DFT results

* D022-TiGa3 (I4/mmm), r2SCAN structure: r2SCAN ballistic conductance per area (across the (001) plane) 0.495 ×10¹⁵ S/m², ballistic conductance per area (across the (100) plane) 0.547 ×10¹⁵ S/m², ballistic conductance per area (across the (110) plane) 0.499 ×10¹⁵ S/m², ballistic conductance per area (across the (101) plane) 0.548 ×10¹⁵ S/m², ballistic conductance per area (across the (111) plane) 0.504 ×10¹⁵ S/m²
* bare silicon (001) surface with a 2×1 reconstruction, band of the symmetric stretch of H bonded to Ge and Si (one mode per cell) at the reacting site after the step Ge2H6(g) → Ge2H5* + H* (at neighbouring atoms of two dimers in one row (bare Si and bare Si)), in-plane cell area of 2.4 nm²: PBEsol (remark: not checked against measurements; the product may have lower forms) infrared intensity (per cell, field normal to the surface) 0.1 km/mol
* BC(a) → B(a) + C(a) step on the CoSi2(111) slab terminated by Si: harmonic transition-state theory on optB88-vdW//rev-vdW-DF2 (remark: the same calculation in rev-vdW-DF2 missed its lab check on barriers; the surface itself rearranges) log10 of the backward rate constant in s⁻¹ (300 °C, per site at unit coverages) 8.6
* bare Cu(111) versus methylated amorphous SiO2 (SiOCH model) with 2.8 Si-CH3 per nm² and 1.4 OH per nm², initial uptake of HfCl4 after the inhibitor (dimethylamino)trimethylsilane (100 Pa; a layer with a one-molecule gap in each cell wherever it stays, which leaves SiOCH with none), precursor pressure of 10 Pa: transition-state theory on rev-vdW-DF2//r2SCAN+rVV10 (no better than guessing on published processes) (remark: this method missed its lab check on sticking probabilities; first steps on ideal surfaces, not a film's selectivity; one patch of a glass that a learned potential made; the limits are for a further step that takes 1 s or no time; the slab may have a lower form; this approach missed its lab check on selectivity) lower limit of log10 of the uptake rate on Cu(111) over that on SiOCH (150 °C) -7.3, lower limit of log10 of the uptake rate on Cu(111) over that on SiOCH (250 °C) -8.1, lower limit of log10 of the uptake rate on Cu(111) over that on SiOCH (350 °C) -8.7, upper limit of log10 of the uptake rate on Cu(111) over that on SiOCH (150 °C) 1.5, upper limit of log10 of the uptake rate on Cu(111) over that on SiOCH (250 °C) 2.0, upper limit of log10 of the uptake rate on Cu(111) over that on SiOCH (350 °C) 2.3
* amorphous Ga-Zn oxide (Ga:Zn = 1:5), Zn atom (bonded to 3 O; to 4 O without the defect; 2.80 Å from the defect) at an O vacancy (charge +2; the missing O was bonded to 4 Zn; nearest metals Zn at 2.3 Å, Zn at 2.7 Å, Zn at 2.8 Å, Zn at 3.4 Å and Zn at 3.7 Å): r2SCAN (remark: not checked against measurements; a learned potential made the glass; without the cell's charged background, about 0.2 eV higher per unit of positive charge; with the core hole its sign may differ) initial-state Zn 1s binding-energy shift (relative to its element's mean in the defect-free film) 1.12 eV, initial-state Zn 1s binding-energy shift (relative to the same atom without the defect) 0.89 eV
* reaction MoH2Cp2* → MoH2(cyclo[CCHCHCHCH])(Cp)* + H* on Mo(321): rev-vdW-DF2 (remark: this method puts whole depositions too far uphill) reaction energy (each species adsorbed separately) -1.48 eV
* gaseous SbF⁺, doublet, cation of: antimony monofluoride: ωB97X-D3(BJ) Sb-F distance 1.848 Å
* a-InGaZnO (In:Ga:Zn = 10:1:1), O atom (bonded to 3 In; 3.77 Å from the defect) at interstitial H (charge -1; as a hydroxyl; nearest metals In at 2.6 Å, Ga at 2.7 Å, In at 2.7 Å, In at 2.7 Å and In at 2.8 Å): r2SCAN (remark: such values missed their lab check; a learned potential made the glass; it may ionize in a larger cell; metals trap two of the electrons, and in HSE06 such forms are almost never as stable as charge +1) quadrupole coupling C_Q of ¹⁷O 4.48 MHz, field-gradient asymmetry η 0.03
* gaseous VO(OiPr), name: isopropoxooxovanadium: r2SCAN-D4//ωB97X-D3(BJ) (remark: the singlet is spin-contaminated, so the true gap is probably about twice this) electronic energy of the singlet relative to the triplet 0.21 eV
* the reaction Co(Cp)* → Co* + (Cp)* on Al/Co-terminated CoAl(110): RPBE//rev-vdW-DF2 (remark: may include the slab's own magnetism; a much lower path may exist; DFT didn't follow the whole path) activation barrier from the adsorbed reactant 1.63 eV
* polar orthorhombic (Pca21) ZrO2 with Y on 6.25% of the cation sites and compensating vacancies on 1.56% of the O sites, (001) film at +1% biaxial strain, one quasi-random Zr30Y2O63 cell, uniform polarization reversal through the tetragonal structure: LDA (remark: the same calculation in r2SCAN+rVV10 missed its lab check; the tetragonal structure is no minimum here, so the path may pass by others; real films switch at far lower fields) intrinsic coercive field from the path's steepest slope (forward) 7.5 MV/cm, intrinsic coercive field from the path's steepest slope (backward) 6.3 MV/cm
* P21/c monoclinic phase of Hf0.5Zr0.5O2 with Y dopants at 6.25% of cation sites and charge-neutralizing O vacancies at 1.56% of sites, in-plane cell vectors of the polar phase's (111) plane scaled by +3% biaxial strain, own orientation of lowest energy, one special quasi-random Hf15Zr15Y2O63 cell: LDA (remark: not checked against measurements) mean static permittivity (at fixed strain) 19.3, static permittivity normal to the film (at fixed strain, with its long axis at about 55° to the film's normal, its twofold axis at about 55° to the film's normal and the normal within its obtuse angle) 19.2, mean optical permittivity 5.17, lowest principal static permittivity (at fixed strain) 16.2, middle principal static permittivity (at fixed strain) 20.3, highest principal static permittivity (at fixed strain) 21.4
* the reaction cyclo[CH(CH2CH3)CH2CH2CH2CH2CH2]* → cyclo[C(CH2CH3)CH2CH2CH2CH2CH2]* + H* on Ru(10-11): rev-vdW-DF2 (remark: this method missed its lab check) activation barrier from the adsorbed reactant 0.86 eV, energy of the transition state relative to the gas-phase reactant -0.12 eV
* 180° domain boundary on (21-30) in wurtzite Ga0.565Sc0.435N, IDB* domain wall, kink-to-kink distance 2½ cells, step carried by the kinks already present, one random site decoration over 216 sites: r2SCAN+rVV10 mean bond length of Ga (inside a domain) 1.968 Å, mean bond length of Sc (inside a domain) 2.080 Å, mean bond length of Ga (at the wall) 1.970 Å, mean bond length of Sc (at the wall) 2.078 Å
* a-SiO2 with a surface OH coverage of 4.1 per nm², bis(ethylbenzene)molybdenum adsorbed on a full inhibitor layer of butylphosphonic acid (bound by BuPO3H2 + OH* → PC4H10O3* + H2O; 3.4 per nm²), less one molecule per cell,, A = 1.45 nm², P = 10 Pa: transition-state theory on optB88-vdW//r2SCAN+rVV10 (remark: not checked against measurements; a better pose may have been missed; one patch of a glass that a learned potential made; the slab has a lower form; with estimated vibrations) log10 of the equilibrium fractional coverage by the intact molecule, ignoring reactions (250 °C) -2.7
* gas-phase fragmentation [Fe(CO)2]⁺ → [Fe(CO)]⁺ + CO: ωB97M-V//ωB97X-D3(BJ) (remark: not checked against measurements; unsure, as CCSD(T) disagrees) dissociation energy at 0 K 1.47 eV
* gaseous AlCl3(OH2), name: aquatrichloroaluminium: binary-encounter-Bethe (BEB) theory on Hartree-Fock orbitals with an ωB97M-V threshold (remark: not checked against measurements) total electron-impact ionization cross section at 12 eV 0.0965 Å², total electron-impact ionization cross section at 15 eV 1.64 Å², total electron-impact ionization cross section at 20 eV 5.02 Å², total electron-impact ionization cross section at 30 eV 9.48 Å², total electron-impact ionization cross section at 50 eV 13.1 Å², total electron-impact ionization cross section at 70 eV 13.8 Å²
* polar o-HfO2 with 9.38% of the cations replaced by Ti, 0 GPa, one Hf29Ti3O64 quasirandom supercell, spatially uniform +P to −P switching, cross-plane oxygen motion through Pbcm: r2SCAN+rVV10 volume per cation site (at the transition state) 31.95 Å³, calculated band gap (at the transition state) 3.46 eV
* [NbO(OH)2(H2O)3]+ (solvent: water), singlet state, distorted octahedral geometry: ωB97M-V/SMD//B3LYP-D4 with no outer waters Wiberg bond order from Nb to oxo 1.90, lowest Wiberg bond order from Nb to hydroxide 0.91, highest Wiberg bond order from Nb to hydroxide 0.92, lowest Wiberg bond order from Nb to water 0.21, highest Wiberg bond order from Nb to water 0.30
* SiCl4 on the bare tungsten (110) surface, intact molecule, surface coverage 0.88 nm^-2: RPA@PBEsol//r2SCAN+rVV10 (remark: not checked against measurements; at best metastable, as a reacted form is lower in r2SCAN+rVV10) adsorption energy (negative if bound) -0.40 eV
* BaAl2Si2 (Cmcm, No. 63), geometry optimized at the r²SCAN level, axis convention a < c < b: r2SCAN ballistic conductance per area (across the (001) plane) 0.111 ×10¹⁵ S/m², ballistic conductance per area (across the (100) plane) 0.151 ×10¹⁵ S/m², ballistic conductance per area (across the (010) plane) 0.132 ×10¹⁵ S/m², ballistic conductance per area (across the (110) plane) 0.150 ×10¹⁵ S/m², ballistic conductance per area (across the (101) plane) 0.147 ×10¹⁵ S/m², ballistic conductance per area (across the (011) plane) 0.121 ×10¹⁵ S/m²
* H2O* + O* → 2 OH* on the Si-terminated Mo5Si3(110) surface: rev-vdW-DF2 O-H distance in the transition state (breaking bond) 1.22 Å, H-O distance in the transition state (forming bond) 1.26 Å, magnitude of the transition state's imaginary frequency (rigid slab) 919 cm-1, net Bader charge on the adsorbate in the transition state -1.49 e, zero-point correction to the forward barrier -0.10 eV
* reaction IrCl(CO)3(g) + Al(CH3)2Cl(g) + 1/2 H2(g) → Ir(s) + Al(CH3)Cl2(g) + 3 CO(g) + CH4(g): rev-vdW-DF2 (remark: this method missed its lab check, putting depositions too far uphill) electronic reaction energy 0.25 eV, reaction free energy with each gas at 1 bar (200 °C) -1.34 eV, reaction free energy with each gas at 1 bar (300 °C) -1.65 eV, reaction free energy with each gas at 1 bar (400 °C) -1.96 eV
* CH3NC* → CH3N* + C* on the Si-terminated C49-TiSi2(021) surface (a < c < b): harmonic transition-state theory on r2SCAN+rVV10//rev-vdW-DF2 (remark: the same calculation in rev-vdW-DF2 missed its lab check on barriers) log10 of the forward rate constant in s⁻¹ (200 °C) 5.0, log10 of the forward rate constant in s⁻¹ (300 °C) 6.5, log10 of the forward rate constant in s⁻¹ (400 °C) 7.6, log10 of the backward rate constant in s⁻¹ (300 °C, per site at unit coverages) -5.0
* single Mo interstitial in borosilicate glass containing four B per 15 Si atoms, charge state 0, averaged over the lowest-energy site in each cell: r2SCAN (remark: the glass is a bond-switching model) Bader charge of Mo 1.01 e, net spin moment 4 μB
* In0.5Ga0.5As(110)–Al2O3 interface structure, O atom (bonded to 3 Al at 1.72 to 1.89 Å; 1.2 Å into the amorphous Al2O3 from the interface) in a stack: r2SCAN ΔSCF on HSE06 geometries (remark: atoms' shifts narrowly missed their lab check; one small model of the interface; the alloy is an ordered stand-in) core-level O 1s binding-energy shift (relative to the mean line inside the amorphous Al2O3) -0.58 eV
* titanium nitride (Fm-3m, No. 225), cleavage on the (210) plane, both surfaces Ti–N terminated, initial interplanar distance 0.95 Å at the cleavage plane: r2SCAN (remark: r2SCAN probably overstates the clean faces' magnetism) rigid separation energy (at a rigid opening of 1.05 Å) 3.438 J/m², rigid separation energy (at a rigid opening of 1.4 Å) 4.221 J/m², rigid separation energy (at a rigid opening of 1.9 Å) 4.867 J/m², rigid separation energy (at a rigid opening of 2.6 Å) 5.282 J/m², rigid separation energy (at a rigid opening of 3.6 Å) 5.510 J/m², rigid separation energy (rigidly separated, far apart) 5.611 J/m²
* near-interface H_i at the GaN(0001)/pseudomorphic Al0.25Ga0.75N interface, 5.0 Å into the Al0.25Ga0.75N from interface 1, the Ga face, (0001), of GaN against Al0.25Ga0.75N, bonded to 1 Ga + 1 N at charge +1, bonded to 1 Al + 2 Ga at charge -1: HSE06 (remark: one site in one model; this method missed its lab check) effective correlation energy U (charge 0) -1.71 eV
* baddeleyite (zirconia), O self-interstitial paired with Zr-site Si, most stable geometry for each charge state: HSE06 (remark: it may have changed its form; not checked against measurements) change in formation energy at -2% biaxial strain in the (001) plane (charge 0) -160 meV
* tungsten carbide (P-6m2, No. 187), Si diffusion by exchange with a vacancy, on the W sublattice, in a pair with one W vacancy: optB86b-vdW on r2SCAN geometries (remark: not checked against measurements; activation energies built on it missed their lab check) migration barrier (within the (001) plane) 3.59 eV, upper bound on the migration barrier (in all three dimensions) 4.23 eV, top of the highest hop in which the guest moves (above the lowest guest-vacancy pair) 0.58 eV
* Cs7O (P-6m2), r2SCAN structure: PBEsol + Boltzmann transport with a constant mean free path (remark: the same calculation in r2SCAN missed its lab check) ordinary weak-field Hall coefficient at 295 K (negative if electron-like) (field along a) -16.2 ×10⁻¹⁰ m³/C, ordinary weak-field Hall coefficient at 295 K (negative if electron-like) (field along c) -12.9 ×10⁻¹⁰ m³/C, ordinary weak-field Hall coefficient at 295 K (negative if electron-like) (averaged over directions) -15.1 ×10⁻¹⁰ m³/C
* bare NiSi(010) slab cut from the Pnma cell with b as its shortest edge, reaction MoCl5 → MoCl4* + Cl* at a full inhibitor layer of aniline (bound by aniline → C6H6N* + H*; 2.7 per nm²), A = 1.13 nm², P = 10 Pa: transition-state theory on optB88-vdW//r2SCAN+rVV10 (remark: not checked against measurements; an unconfirmed saddle; the product can fall back, so it assumes a further step that takes 1 s; the slab has a lower form; with estimated vibrations) log10 of the net rate per site in s⁻¹, ignoring competing reactions (250 °C) -0.6, log10 of the net rate per site in s⁻¹, ignoring competing reactions (400 °C) -0.4, log10 of the net rate per site in s⁻¹, ignoring competing reactions (550 °C) -0.8